First-principles data

Within DFT-HSE06, Co replacing Al in wurtzite aluminium nitride in P63mc (μ_tot(q = -1) = 3 μB, μ_tot(q = -2) = 2 μB) (remark: such values missed their lab check) is found to have an emission FWHM at 0 K for hole capture in charge state -2 of 0.54 eV.

Ru replacing Si in 4H-carborundum in P63mc (at the h site of Si, total magnetic moment 0 μ_B for q = 0 and 1 μ_B for q = -1) was studied in DFT-r2SCAN (remark: such values missed their lab check), where its emission FWHM at 0 K for hole capture in charge state -1 equals 0.36 eV.

Ti on Hf's site next to interstitial N in monoclinic HfO2 in P21/c (net spin 0 μB at charge -1 and 1 μB at charge -2, in a metastable form at charge -1) was studied in DFT-r2SCAN (remark: one charge is never the lowest (negative U); the host also self-traps holes; such values missed their lab check), where its emission FWHM at 0 K for hole capture in charge state -2 equals 0.50 eV.

Within HISS, Mg on Ge's site in α-quartz GeO2 in P3121 (net spin 4 μB at charge +2 and 3 μB at charge +1, in a metastable form at charge +1) (remark: it has rearranged away from the named sites; the same atoms are lower as another defect; the spin is unsure; such values missed their lab check) is found to have a luminescence band width at 0 K for capture of an electron by the defect with charge +2 of 0.57 eV.

Within DFT-HSE06, the C-H pair (C_O–H_i) in monoclinic gallia (oxygen site having 3 gallium neighbours, mean distance 1.91 Å, excess of spin-up over spin-down worth 0 μB at charge +3 and 1 μB at charge +2, charge +3 relaxed to a metastable form) (remark: it has rearranged away from the named sites; one charge is never the lowest (negative U); such values missed their lab check) is found to have a luminescence band width at 0 K for capture of an electron by the defect with charge +3 of 0.55 eV.

Within DD-r²SCAN, the As-H pair (As_Ga–H_i) in zinc-blende gallium(III) arsenide in F-43m (μ_tot(q = 0) = 1 μB, μ_tot(q = -1) = 0 μB) (remark: one charge is never the lowest (negative U); such values missed their lab check) is found to have a luminescence band width at 0 K for capture of an electron by the defect with charge 0 of 0.12 eV and an emission FWHM at 0 K for hole capture in charge state -1 of 0.11 eV.

N replacing O in hexagonal lanthanum(III) oxide in P-3m1 (μ_tot(q = +5) = 0 μB, μ_tot(q = +4) = 1 μB) was studied in DD-r²SCAN (remark: an unsure charge correction; such values missed their lab check), where its luminescence band width at 0 K for capture of an electron by the defect with charge +5 equals 0.55 eV.

Within DD-r²SCAN, Co on Al's site in alpha-Al2O3 in R-3c (net spin 1 μB at charge +1 and 0 μB at charge 0) (remark: a lower electronic state was found; such values missed their lab check) is found to have a luminescence band width at 0 K for capture of an electron by the defect with charge +1 of 0.71 eV and an emission FWHM at 0 K for hole capture in charge state 0 of 0.68 eV.

Within DD-r²SCAN, Hg replacing Ti in rutile titania (spin-polarized, total moment 0 μB at charge state 0 and 1 μB at charge state -1, not the lowest-energy structure but a metastable one at charge state 0) (remark: one charge is never the lowest (negative U); depends on the cell's size; such values missed their lab check) is found to have a luminescence band width at 0 K for capture of an electron by the defect with charge 0 of 0.61 eV.

The Ga-Cr pair (Ga_Si–Cr_i) in diamond cubic elemental silicon (μ_tot(q = +1) = 4 μB, μ_tot(q = 0) = 5 μB) was studied in HISS (remark: such values missed their lab check), where its luminescence band width at 0 K for capture of an electron by the defect with charge +1 equals 0.10 eV.

Within HISS, the Mg-Si pair (Mg_Si–Si_N) in beta-trisilicon tetranitride in P63/m (N site with Si coordination number 3 and average bond distance 1.74 Å, supercell moment 1 μB for charge -2, 0 μB for charge -3) (remark: the pair isn't bound at some charges; such values missed their lab check) is found to have an emission FWHM at 0 K for hole capture in charge state -3 of 0.58 eV.

A P-on-In antisite defect in zinc-blende indium(III) phosphide in F-43m (spin-polarized, total moment 1 μB at charge state +1 and 0 μB at charge state 0, not the lowest-energy structure but a metastable one at charge state 0) was studied in DFT-r2SCAN (remark: such values missed their lab check), where its emission FWHM at 0 K for hole capture in charge state 0 equals 0.14 eV.